DFT results

rev-vdW-DF2//r2SCAN+rVV10 predicts that 1-hexene adsorbed on a-SiO₂ slab with 4.1 surface OH per nm² (1.45 nm² supercell) (remark: not checked against measurements; one patch of a glass that a learned potential made; the slab has a lower form) has a non-dissociative adsorption energy (negative if bound) of -0.67 eV.
optB88-vdW//r2SCAN+rVV10 gives MoCl5 adsorbed on a full inhibitor layer of aniline (bound by aniline → C6H6N* + ½ H2; 1.9 per nm²), less one molecule per cell, on clean (0001) surface of ruthenium (1.57 nm² supercell) (remark: not checked against measurements) a non-dissociative adsorption energy (negative if bound) of -5.38 eV.
r2SCAN+rVV10 predicts that tricarbonyl(cycloheptatriene)molybdenum adsorbed on a full inhibitor layer of acetylacetone (enol) (bound by Hacac → C5H7O2* + ½ H2; 2.7 per nm²) on clean (110) surface of tungsten (1.48 nm² supercell) (remark: not checked against measurements) has a non-dissociative adsorption energy (negative if bound) of -0.66 eV.
rev-vdW-DF2//r2SCAN+rVV10 gives bis(dimethylamino)dimethylsilane adsorbed on amorphous Si₃N₄ surface with 4.3 NH₂ nm⁻² and 4.3 NH nm⁻² (1.16 nm² supercell) (remark: not checked against measurements; one patch of a glass that a learned potential made; the slab has a lower form) a non-dissociative adsorption energy (negative if bound) of -0.66 eV.